orthorhombic Ca$_{2}$BiO$_{2}$(AsO$_{4}$) (Cmc2$_{1}$, No. 36) / DFT-r2SCAN / formation energy per atom: -2.31 eV per atom
orthorhombic cesium tetrathiotungstate(001) (Pnma, No. 62) / r²SCAN+rVV10 / valence band maximum below the vacuum level: 5.16 eV
cupromolybdite (Cu$_{3}$Mo$_{2}$O$_{9}$), (101)-oriented surface / DFT-r2SCAN / surface energy σ: 0.35 J m⁻²
rhombohedral RbSrCl3 (R-3) / DFT-r2SCAN / density: 2.56 g cm⁻³ / energy relative to competing phases: 34 meV per atom / atomization energy per atom: 3.87 eV per atom
Pb2TeSe (R-3m) / r²SCAN+rVV10 / formation energy per atom: -0.57 eV per atom
tetragonal Hf$_{4}$CoAg (P4/mmm, No. 123) / r²SCAN+DMFT at 600 K with a fixed double counting, paramagnetic / DMFT-calculated electronic gap of the paramagnet: 0.0 eV / m*/m$_{band}$ (DMFT): 1.39 / coefficient of the T-linear electronic heat capacity per formula unit in DMFT: 13.5 mJ/(mol K²) / DMFT local moment μ$_{loc}$ (instantaneous): 1.451 μ_B / long-time local moment from DMFT: 0.43 μ_B
Al4As3P (P-43m) / r²SCAN+rVV10 / formation energy per atom: -0.63 eV per atom
trigonal MgCdSeS (P3m1, No. 156) / r²SCAN+rVV10 / magnetization M: 0.00 Bohr magnetons per atom
cubic Na$_{3}$BiO$_{3}$ (I-43m, No. 217) / HSE06, with r²SCAN's spin-orbit correction / calculated band-gap energy (E$_{g}$) in the PV cell: 3.96 eV
Sr9Ag2Cd4O14 (C2/m) / DFT-HSE06 / magnetization M: 0.00 Bohr magnetons per atom
orthorhombic magnesium germanium nitride(110) / DFT-r2SCAN / surface energy σ: 1.92 J m⁻²
RuSi4P4 (P1), (102) surface / DFT-r2SCAN (remark: may be polar) / surface energy σ: 1.49 J m⁻²